First-principles data

low-density a-InGaZnO₄ (ρ = 4.75 g/cm³), O atom (bonded to 1 In and 3 Ga; 3.65 Å from the defect) at an O vacancy holding one H (charge +1; as H on metal; the missing O was bonded to 1 In, 1 Ga and 2 Zn; nearest metals Zn at 1.7 Å, Zn at 1.9 Å, Ga at 2.2 Å, In at 2.5 Å and Zn at 3.1 Å) by r2SCAN (remark: not checked against measurements; a learned potential made the glass; without the cell's charged background, about 0.2 eV higher per unit of positive charge; with the core hole its sign may differ) -> initial-state contribution to the O 1s binding energy shift from the average over O atoms in the defect-free film 0.93 eV, defect-induced initial-state shift in the O 1s binding energy of the same atom 0.15 eV